r2SCAN meta-GGA run on Sr2PaP3 (C2/c) finished: high-frequency relative permittivity = 10.50
r2SCAN meta-GGA run on BaLaBiTe (P4/mmm) finished: incompressibility = 40 GPa
r2SCAN meta-GGA run on TlSbO2 (C2/c) finished: elastic shear modulus = 12 GPa, elastic modulus (E) = 29 GPa
DFT (PBEsol) run on chalcopyrite BeSiN2, temperature: 300 finished: phonon contribution to the thermal conductivity along c at room temperature (Peierls–Boltzmann equation, GGA-PBEsol) = 208.05 W/mK
r2SCAN+U+rVV10 run on Ni6CrO8 (Fm-3m) finished: E_form = -1.35 eV atom⁻¹
r2SCAN meta-GGA run on MgTiSb2O8 (Immm) finished: atomic volume = 11.1 Å³ per atom
r2SCAN meta-GGA run on Sc3Fe (Cmcm) finished: E_form = 0.02 eV atom⁻¹
G₀W₀@r2SCAN, with spin-orbit coupling where it matters, averaged at 300 K, over all directions run on K8Bi3Ta5O24 (R3m), start: r²SCAN, carriers: electrons finished: G0W0 avg. electron mass m* = 0.29 m₀